Simulation summary

According to r²SCAN+rVV10, LiPd(IO3)4 (P-1) has an average net Bader charge per Li atom of 0.91 e, an average net Bader charge per Pd atom of 1.40 e, an average net Bader charge per I atom of 2.71 e and an average net Bader charge per O atom of -1.09 e.